{"compound": "rhombohedral Am1 Cl6 K1 Rb2", "space_group": "R-3m", "method": "r2SCAN+rVV10", "field gradient Vzz (Rb) [×10²¹ V/m²]": -0.196, "field gradient's asymmetry (Rb)": 0.00, "quadrupole coupling size (Rb) [MHz]": 0.633, "highest NQR line (Rb) [MHz]": 0.317, "field gradient Vzz (K) [×10²¹ V/m²]": -1.72, "field gradient's asymmetry (K)": 0.00}
{"compound": "Ba3Ta2N5F2", "space_group": "I4/mmm", "method": "DFT (r2SCAN)", "field gradient Vzz (Ta) [×10²¹ V/m²]": 45.2, "field gradient's asymmetry (Ta)": 0.00, "quadrupole coupling size (Ta) [MHz]": 3466, "highest NQR line (Ta) [MHz]": 743, "field gradient Vzz (F) [×10²¹ V/m²]": -0.28, "field gradient's asymmetry (F)": 0.00}
{"compound": "monoclinic Au3 Ba1 Mg6", "space_group": "P2_1/m", "method": "DFT (r2SCAN)", "field gradient Vzz (Ba) [×10²¹ V/m²]": -6.95, "field gradient's asymmetry (Ba)": 0.23, "quadrupole coupling size (Ba) [MHz]": 39.6, "highest NQR line (Ba) [MHz]": 20.0}
{"compound": "monoclinic ordered FeAs1.5P0.5", "space_group": "Pm", "method": "DFT (r2SCAN)", "field gradient Vzz (P) [×10²¹ V/m²]": -8.40, "field gradient's asymmetry (P)": 0.28}
{"compound": "tetradymite (Bi2Te2S)", "method": "r2SCAN+rVV10", "field gradient Vzz (S) [×10²¹ V/m²]": 0.27, "field gradient's asymmetry (S)": 0.00, "quadrupole coupling size (S) [MHz]": 0.446, "highest NQR line (S) [MHz]": 0.223}
{"compound": "monoclinic Ir6 Ti1 Zr5", "space_group": "C2/m", "method": "DFT (r2SCAN)", "field gradient Vzz (Ti) [×10²¹ V/m²]": 1.06, "field gradient's asymmetry (Ti)": 0.77, "quadrupole coupling size (Ti) [MHz]": 6.35, "highest NQR line (Ti) [MHz]": 1.27}
{"compound": "trigonal Br6 Cs1 In1 Th1", "space_group": "P-31c", "method": "r2SCAN+rVV10", "field gradient Vzz (Br) [×10²¹ V/m²]": 8.91, "field gradient's asymmetry (Br)": 0.54, "quadrupole coupling size (Br) [MHz]": 66.5, "highest NQR line (Br) [MHz]": 34.8}
{"compound": "hexagonal C1 Se1 Ti1 Zr1", "space_group": "P6_3mc", "method": "DFT (r2SCAN)", "field gradient Vzz (Zr) [×10²¹ V/m²]": 1.95, "field gradient's asymmetry (Zr)": 0.00, "quadrupole coupling size (Zr) [MHz]": 8.30, "highest NQR line (Zr) [MHz]": 2.49, "field gradient Vzz (Ti) [×10²¹ V/m²]": 0.79, "field gradient's asymmetry (Ti)": 0.00}
{"compound": "Ca2Rh4SnSb3", "space_group": "P-4m2", "method": "DFT (r2SCAN)", "field gradient Vzz (Ca) [×10²¹ V/m²]": 0.81, "field gradient's asymmetry (Ca)": 0.51, "quadrupole coupling size (Ca) [MHz]": 0.800, "highest NQR line (Ca) [MHz]": 0.167, "field gradient Vzz (Sn) [×10²¹ V/m²]": -14.2, "field gradient's asymmetry (Sn)": 0.00}
{"compound": "monoclinic Bi1 F5 Zn1", "space_group": "P2_1/c", "method": "DFT (r2SCAN)", "field gradient Vzz (Bi) [×10²¹ V/m²]": -20.5, "field gradient's asymmetry (Bi)": 0.60, "quadrupole coupling size (Bi) [MHz]": 209, "highest NQR line (Bi) [MHz]": 33.8, "field gradient Vzz (Zn) [×10²¹ V/m²]": 4.46, "field gradient's asymmetry (Zn)": 0.50}
{"compound": "Ca2Pd4Si3", "space_group": "Cmce", "method": "DFT (r2SCAN)", "field gradient Vzz (Ca) [×10²¹ V/m²]": 0.76, "field gradient's asymmetry (Ca)": 0.15, "quadrupole coupling size (Ca) [MHz]": 0.747, "highest NQR line (Ca) [MHz]": 0.160}
{"compound": "monoclinic S1 Sc6 Te2", "space_group": "C2/m", "method": "DFT (r2SCAN)", "field gradient Vzz (Te) [×10²¹ V/m²]": -10.7, "field gradient's asymmetry (Te)": 0.05, "field gradient Vzz (S) [×10²¹ V/m²]": -1.34, "field gradient's asymmetry (S)": 0.27, "quadrupole coupling size (S) [MHz]": 2.25, "highest NQR line (S) [MHz]": 1.14}
{"compound": "stannite-type Cu2HgSnSe4", "method": "DFT (r2SCAN)", "field gradient Vzz (Se) [×10²¹ V/m²]": 21.8, "field gradient's asymmetry (Se)": 0.65}
{"compound": "Au2InSn", "space_group": "Pm", "method": "DFT (r2SCAN)", "field gradient Vzz (In) [×10²¹ V/m²]": -5.50, "field gradient's asymmetry (In)": 0.34, "quadrupole coupling size (In) [MHz]": 103, "highest NQR line (In) [MHz]": 16.9, "field gradient Vzz (Sn) [×10²¹ V/m²]": -4.76, "field gradient's asymmetry (Sn)": 0.43}
{"compound": "orthorhombic H4 K1 Mg1 Na1", "space_group": "Cmcm", "method": "DFT (r2SCAN)", "field gradient Vzz (K) [×10²¹ V/m²]": -0.44, "field gradient's asymmetry (K)": 0.62, "quadrupole coupling size (K) [MHz]": 0.648, "highest NQR line (K) [MHz]": 0.344, "field gradient Vzz (Na) [×10²¹ V/m²]": -0.22, "field gradient's asymmetry (Na)": 0.08}
{"compound": "orthorhombic Pt4 Rh5 Zn1", "space_group": "Pmmm", "method": "DFT (r2SCAN)", "field gradient Vzz (Zn) [×10²¹ V/m²]": 3.40, "field gradient's asymmetry (Zn)": 0.22, "quadrupole coupling size (Zn) [MHz]": 10.0, "highest NQR line (Zn) [MHz]": 2.98}
{"compound": "monoclinic Ca2 La1 Nb1 O6", "space_group": "Pc", "method": "DFT (r2SCAN)", "field gradient Vzz (La) [×10²¹ V/m²]": -13.7, "field gradient's asymmetry (La)": 0.49, "quadrupole coupling size (La) [MHz]": 68.3, "highest NQR line (La) [MHz]": 14.3, "field gradient Vzz (Nb) [×10²¹ V/m²]": -2.97, "field gradient's asymmetry (Nb)": 0.71}
{"compound": "orthorhombic Ba2 In4 Ir1 Rh1", "space_group": "Amm2", "method": "DFT (r2SCAN)", "field gradient Vzz (Rh) [×10²¹ V/m²]": 8.20, "field gradient's asymmetry (Rh)": 0.18}
{"compound": "BaPbZn2F8", "space_group": "I-4", "method": "DFT (r2SCAN)", "field gradient Vzz (Ba) [×10²¹ V/m²]": -4.29, "field gradient's asymmetry (Ba)": 0.00, "quadrupole coupling size (Ba) [MHz]": 24.5, "highest NQR line (Ba) [MHz]": 12.2, "field gradient Vzz (Pb) [×10²¹ V/m²]": -2.07, "field gradient's asymmetry (Pb)": 0.00}
{"compound": "tetragonal La4 Ni1 Zn3", "space_group": "P4/mmm", "method": "DFT (r2SCAN)", "field gradient Vzz (Ni) [×10²¹ V/m²]": -0.64, "field gradient's asymmetry (Ni)": 0.00, "quadrupole coupling size (Ni) [MHz]": 2.49, "highest NQR line (Ni) [MHz]": 1.25}
{"compound": "hexagonal In2 Ir1 La6", "space_group": "P-62m", "method": "DFT (r2SCAN)", "field gradient Vzz (In) [×10²¹ V/m²]": 15.7, "field gradient's asymmetry (In)": 0.06, "quadrupole coupling size (In) [MHz]": 293, "highest NQR line (In) [MHz]": 48.9}
{"compound": "hexagonal Au5 Eu1", "space_group": "P6/mmm", "method": "DFT (r2SCAN)", "field gradient Vzz (Eu) [×10²¹ V/m²]": 11.6, "field gradient's asymmetry (Eu)": 0.00, "quadrupole coupling size (Eu) [MHz]": 253, "highest NQR line (Eu) [MHz]": 76.0}
{"compound": "tetragonal Ca2 Rh3 Ru1 Si4", "space_group": "P-4m2", "method": "DFT (r2SCAN)", "field gradient Vzz (Ca) [×10²¹ V/m²]": -2.46, "field gradient's asymmetry (Ca)": 0.10, "quadrupole coupling size (Ca) [MHz]": 2.43, "highest NQR line (Ca) [MHz]": 0.519, "field gradient Vzz (Ru) [×10²¹ V/m²]": 4.36, "field gradient's asymmetry (Ru)": 0.00}
{"compound": "TlPTeO5", "space_group": "P-1", "method": "DFT (r2SCAN)", "field gradient Vzz (Tl) [×10²¹ V/m²]": 10.5, "field gradient's asymmetry (Tl)": 0.07, "field gradient Vzz (P) [×10²¹ V/m²]": -3.14, "field gradient's asymmetry (P)": 0.39, "field gradient Vzz (Te) [×10²¹ V/m²]": -59.6, "field gradient's asymmetry (Te)": 0.25}
{"compound": "Sc2Sn", "space_group": "P63/mmc", "method": "DFT (r2SCAN)", "field gradient Vzz (Sn) [×10²¹ V/m²]": 2.65, "field gradient's asymmetry (Sn)": 0.00}
{"compound": "Tl3La2ScTe6", "space_group": "C2/m", "method": "r2SCAN+rVV10", "field gradient Vzz (La) [×10²¹ V/m²]": 1.81, "field gradient's asymmetry (La)": 0.43, "quadrupole coupling size (La) [MHz]": 9.03, "highest NQR line (La) [MHz]": 1.90, "field gradient Vzz (Sc) [×10²¹ V/m²]": 0.67, "field gradient's asymmetry (Sc)": 0.88}
{"compound": "orthorhombic Ag1 Bi1 S4 Sb1", "space_group": "Imma", "method": "r2SCAN+rVV10", "field gradient Vzz (Sb) [×10²¹ V/m²]": -4.90, "field gradient's asymmetry (Sb)": 0.39, "quadrupole coupling size (Sb) [MHz]": 64.3, "highest NQR line (Sb) [MHz]": 18.8}
{"compound": "monoclinic Ag2 Cd1 Se1 Si1 Te3", "space_group": "Cm", "method": "r2SCAN+rVV10", "field gradient Vzz (Ag) [×10²¹ V/m²]": -3.45, "field gradient's asymmetry (Ag)": 0.37, "field gradient Vzz (Cd) [×10²¹ V/m²]": 6.73, "field gradient's asymmetry (Cd)": 0.24, "field gradient Vzz (Si) [×10²¹ V/m²]": 0.21, "field gradient's asymmetry (Si)": 0.56}
{"compound": "rhombohedral Mn1 Rh8 Y3", "space_group": "R3m", "method": "DFT (r2SCAN)", "field gradient Vzz (Mn) [×10²¹ V/m²]": -0.81, "field gradient's asymmetry (Mn)": 0.26, "quadrupole coupling size (Mn) [MHz]": 6.42, "highest NQR line (Mn) [MHz]": 1.90}
{"compound": "orthorhombic Ca11 In9 Pd4", "space_group": "Cmmm", "method": "DFT (r2SCAN)", "field gradient Vzz (Pd) [×10²¹ V/m²]": 11.9, "field gradient's asymmetry (Pd)": 0.32, "quadrupole coupling size (Pd) [MHz]": 189, "highest NQR line (Pd) [MHz]": 55.8}
{"compound": "orthorhombic Cu1 Ge4 La2 Pd1", "space_group": "Amm2", "method": "DFT (r2SCAN)", "field gradient Vzz (Pd) [×10²¹ V/m²]": 1.59, "field gradient's asymmetry (Pd)": 0.52, "quadrupole coupling size (Pd) [MHz]": 25.4, "highest NQR line (Pd) [MHz]": 7.27, "field gradient Vzz (Cu) [×10²¹ V/m²]": -0.65, "field gradient's asymmetry (Cu)": 0.42}
{"compound": "trigonal Cl6 Rb1 Sn1 Y1", "space_group": "P312", "method": "r2SCAN+rVV10", "field gradient Vzz (Sn) [×10²¹ V/m²]": 1.52, "field gradient's asymmetry (Sn)": 0.00, "field gradient Vzz (Cl) [×10²¹ V/m²]": -4.52, "field gradient's asymmetry (Cl)": 0.71, "quadrupole coupling size (Cl) [MHz]": 8.92, "highest NQR line (Cl) [MHz]": 4.82}